With r2SCAN with HSE06's shift, we obtain for 32.5In₂O₃-35.8SnO₂-31.8ZnO glass (mol%) (remark: a learned potential made the glass) a RI at 633 nm of 2.125.
Calculations on amorphous Sn78In11Mg11 oxide with r2SCAN with HSE06's shift (remark: a learned potential made the glass) yield a RI at 633 nm of 2.063.
With r2SCAN with HSE06's shift, we obtain for 39.9In₂O₃-53.1ZnO-7SiO₂ glass (mol%) (remark: a learned potential made the glass) a RI at 633 nm of 2.107.
With r2SCAN with HSE06's shift, we obtain for 84.4ZnO-15.6Ga₂O₃ glass (mol%) (remark: a learned potential made the glass) a RI at 633 nm of 2.001.